Calculated properties

Calculations on BaAu4Ge2 (C2/m) with r2SCAN meta-GGA (remark: metallic, and in good metals electrons carry most of the heat) yield a bulk/shear modulus ratio of 3.54, a compressional wave velocity of 2.98 km s⁻¹, a transverse acoustic velocity of 1.35 km s⁻¹, an average acoustic velocity of 1.52 km s⁻¹, a T_Debye of 160 K and a κ_min of 0.39 W/m·K.

Calculations on TlFe2AuCl8 (P-1, no. 2) with r2SCAN+U+rVV10 yield a mean energy of the filled gold 5d states measured from the valence band edge of -1.30 eV, a Cl 3p PDOS per atom integrated over occupied states of 5.5 and a mean energy of the filled chlorine 3p states measured from the valence band edge of -2.19 eV.

Calculations on BaAgP (I4_1md, no. 109) with r2SCAN + SOC yield a valence-band spin splitting of 5 meV, a magnitude of the conduction-band spin splitting of 0.00 meV and a conduction-band spin-splitting coefficient α of 0.10 eV Å.

Calculations on Ca3Mg4Zn4 (Immm, no. 71) with r2SCAN meta-GGA yield an interband ε_2 at 3 eV of 4.3 and an interband ε_2 at 5 eV of 3.4.

Calculations on LaNiCuAl2 (P4/nmm) with r2SCAN meta-GGA yield a color coordinate L* of 78, a colour parameter a* of 4, a b* value of 2 and a CIELAB chroma C* of 4.

Calculations on La2Ni4Ga3Al (P-4m2) with r2SCAN meta-GGA yield a Ga 4s PDOS per atom integrated over occupied states of 1.2, a centre of gravity of the occupied Ga 4s states with respect to the Fermi energy of -6.70 eV, a Ga 4p PDOS per atom integrated over occupied states of 2.4, a centre of gravity of the occupied Ga 4p states with respect to the Fermi energy of -2.73 eV, an Al 3p PDOS per atom integrated over occupied states of 2.1 and a centre of gravity of the occupied Al 3p states with respect to the Fermi energy of -3.02 eV.

Calculations on BaRh3Ge6 (Cmcm) with r2SCAN meta-GGA yield a Ge 4p PDOS per atom integrated over occupied states of 2.6 and a centre of gravity of the occupied Ge 4p states with respect to the Fermi energy of -3.49 eV.

With r2SCAN meta-GGA, we obtain for BaPdPtSn (R3m, no. 160) an average volume per atom of 25.9 A^3/atom.

With r2SCAN+rVV10, we obtain for La6PtAs2Se3 (C2/m) a bulk resistivity times mean free path along the axis where the product is largest of 67.5 ×10⁻¹⁶ Ω m² and a degree of transport spin polarisation of 11 %.

With r2SCAN+U+rVV10, we obtain for V3SI3Br4 (Cm) an in-plane effective mass of holes of 1.6 m_0, a density-of-states mass m_d* for holes of 2.4 m_0, a valence-band effective DOS at 300 K of 9.6e+19 cm^-3, an energy separation to the next valence band of the same spin of 0.00 eV and a ΔE to VB top of opposite spin of 0.12 eV.

With r2SCAN meta-GGA, we obtain for Y2NiZn5 (Cmcm) a bare Drude plasma energy of 3.75 eV, a lowest principal unscreened plasma frequency of 2.65 eV, a lowest plasmon frequency of 13.11 eV, a Q_LSP (−ε′/ε″) at 633 nm of 0.74, a solar absorptance of an opaque sample of 31 % and a visible light transmittance of a 10 nm film of 30 %.

Calculations on RbOsNbO6 (Cm, no. 8) with r2SCAN meta-GGA yield a hole band mass in a direction inclined at 10° to [001] of 0.68 m_0, a hole effective mass at 10° from the normal to the bc plane of 7.9 m_0 and a hole effective mass along the b axis of 10 m_0.